Simulation summary

r²SCAN+SOC predicts that ScFe$_2$B$_2$C (I4/mmm, No. 139) has a magnetocrystalline anisotropy constant of -0.65 MJ/m³ and an anisotropy energy E$_{ani}$ of -0.13 meV per magnetic atom. r²SCAN predicts that 197Au Mössbauer spectroscopy of Sc$_7$Au$_2$Se$_2$ (Imm2, No. 44) has a quadrupole splitting (QS) at the Au site of 2.40 mm/s, an electric field gradient V$_{zz}$ at Au of 21.7 ×10²¹ V/m² and an asymmetry parameter of the electric field gradient at Au of 0.52. r²SCAN predicts that chalcopyrite CuAlSe$_2$ (remark: signs depend on the cell's orientation) has an electro-optic coefficient r$_{41}$ of -0.74 pm/V and an electro-optic coefficient r$_{63}$ of -0.62 pm/V. r²SCAN+U gives SrFeRuO$_6$ (P312, No. 149) an rms displacement of Sr along c at 298 K of 0.077 angstrom, an rms thermal displacement of Sr atoms normal to the c axis at 298 K of 0.096 angstrom, an rms displacement of Fe along c at 298 K of 0.079 angstrom, an rms thermal displacement of Fe atoms normal to the c axis at 298 K of 0.066 angstrom, an rms displacement of Ru along c at 298 K of 0.078 angstrom and an rms thermal displacement of Ru atoms normal to the c axis at 298 K of 0.064 angstrom. r²SCAN+SOC gives MnRhTiS$_4$ (Cm, No. 8) a magnetocrystalline anisotropy constant of 0.11 MJ/m³, an anisotropy energy E$_{ani}$ of 0.081 meV per magnetic atom, a μ₀H_K of 0.70 T, a magnetic hardness parameter √(K/(μ₀M_s²)) of 0.95 and a theoretical (BH)_max of 30 kJ/m³. r²SCAN+SOC predicts that YFe$_4$P$_2$ (P4$_2$/mnm, No. 136) has a magnetocrystalline anisotropy constant of -0.066 MJ/m³ and an anisotropy energy E$_{ani}$ of -0.010 meV per magnetic atom. r²SCAN+rVV10 gives the cubic carbon(100)/tetragonal lanthanum oxyfluoride (001) interface an interface dipole (ID) of 0.70 eV. r²SCAN+SOC predicts that negative charge carriers (e⁻) in Ba$_2$Ge (Pnma, No. 62) (remark: The undoped crystal's own electrons and holes change the coefficient by 10 μV/K or more up to 10¹⁸ per cm³ at 300 K, up to 10¹⁹ at 600 K and up to 10²⁰ at 900 K, and the second set's often at heavier doping and lower temperature too. Those values hang on the gap, and on giving electrons and holes the same relaxation time. r2SCAN usually makes a gap too narrow. HSE06 gives these bands a gap of 0.33 eV) has a max. power factor/τ (Seebeck magnitude ≥ 100 μV/K, T = 900 K) of 17 ×10¹⁰ W/(m K² s). r²SCAN gives Cs5OsO6 (C2/m) an electric field gradient V$_{zz}$ at Os of 29.4 ×10²¹ V/m², an asymmetry parameter of the electric field gradient at Os of 0.51, an absolute value of eQV_zz/h at the osmium nucleus of 611 MHz and a highest-frequency Os NQR line of 318 MHz. r²SCAN with HSE06 band edges gives the point defect Mn$_{\mathrm{Nb}}$ in scheelite LuNbO$_4$ (I4$_1$/a, No. 88) (in the growth regime where the defect forms most readily) (remark: further charges may be stable) a formation energy in the +2 charge state with the Fermi level at the valence band maximum of -0.65 eV, a formation energy in the +1 charge state with the Fermi level at the valence band maximum of 0.15 eV, a formation energy in the 0 charge state with the Fermi level at the valence band maximum of 1.46 eV, a formation energy in the -1 charge state with the Fermi level at the valence band maximum of 4.21 eV, a formation energy in the -2 charge state with the Fermi level at the valence band maximum of 7.36 eV and a formation energy in the -3 charge state with the Fermi level at the valence band maximum of 10.76 eV. r²SCAN predicts that LuAlB4 (Cmmm) has a luminous transmittance T$_{lum}$ for a 10 nm thin film of 35 %. r²SCAN with HSE06 band edges predicts that the point defect W$_{\mathrm{Sb}}$ in Ba$_2$ScSbO$_6$ (Fm-3m, No. 225) (in the growth regime where the defect forms most readily) has a formation energy with the Fermi level at midgap of -0.35 eV. r²SCAN+SOC predicts that NbMn$_2$Al$_5$ (I4/mmm, No. 139) has a Mn orbital magnetic moment (spin quantization axis along c) of 0.022 μ_B and an orbital moment per Mn atom (M ∥ a) of 0.021 μ_B. r²SCAN+rVV10 with HSE06 band edges predicts that the point defect Bi$_{\mathrm{O}}$ in anti-K2NiF4-type Ca$_4$Bi$_2$O has a 0–0 transition energy for hole capture starting from charge state -1 of 0.89 eV. r²SCAN+SOC gives MoNiPt$_6$ (P4/mmm, No. 123) a μ$_{orb}$ of Mo (spins ∥ b) of 0.019 μ_B and a Mo orbital magnetic moment (spin quantization axis along c) of 0.020 μ_B. r²SCAN gives KBe$_2$B$_3$O$_7$ (C2/c, No. 15) (calculated at 600 K) a lattice thermal conductivity along the a axis of 3.5 W/m·K, a κ$_{ph}$ ∥ b of 3.3 W/m·K and a κ$_L$,c of 1.8 W/m·K. HSE06+SOC gives the junction between AlGaN (Al fraction 0.5) and In$_{0.25}$Al$_{0.375}$Ga$_{0.375}$N grown on GaN(0001) (remark: this method failed a lab check: barrier for holes) a band offset VBM(first layer) − VBM(second layer) of -0.298 eV. r²SCAN+SOC predicts that negative charge carriers (e⁻) in KLiYF$_5$ (P2$_1$/c, No. 14) has a S (600 K, doping 1e+21 cm⁻³) of -24 μV/K. r²SCAN+rVV10 predicts that SrAs$_2$S$_4$ (P1, No. 1) has an rms displacement of Sr along the a axis at 298 K of 0.120 angstrom, an rms displacement of Sr along the b axis at 298 K of 0.134 angstrom, an rms displacement of Sr along c at 298 K of 0.131 angstrom, an rms displacement of As along the a axis at 298 K of 0.118 angstrom, an rms displacement of As along the b axis at 298 K of 0.119 angstrom and an rms displacement of As along c at 298 K of 0.150 angstrom. r²SCAN predicts that K2YbHgF6 (C2) has an electric field gradient V$_{zz}$ at Hg of -4.85 ×10²¹ V/m² and an asymmetry parameter of the electric field gradient at Hg of 0.54. r²SCAN+U gives NaFe(SO4)2 (C2/m) (at 300 K) a cutoff frequency for 90% of the phonon heat transport of 264 1/cm. r²SCAN predicts that Mg$_3$ZnAl (C2/m, No. 12) has a C$_{46}$ of -0.3 GPa. r²SCAN gives 197Au Mössbauer spectroscopy of Nb$_4$AuC$_3$ (P6$_3$/mmc, No. 194) a quadrupole splitting (QS) at the Au site of -3.61 mm/s, an electric field gradient V$_{zz}$ at Au of -34.1 ×10²¹ V/m² and an asymmetry parameter of the electric field gradient at Au of 0.00. r²SCAN with HSE06 band edges predicts that Mg on Cu's site in CuNbO3 (P21/c) (in the growth that favours it most) (remark: further charges may be stable) has a formation energy in the +1 charge state with the Fermi level at the valence band maximum of -0.40 eV.